{"formula": "Nb6GaSb", "sg": "Pm-3", "xc": "r²SCAN", "J_s [T]": 0.082, "electron spin polarisation at ε_F [%]": -9}
{"formula": "Sc3SiN", "sg": "P4/mbm", "xc": "r²SCAN", "J_s [T]": 0.10, "electron spin polarisation at ε_F [%]": -15}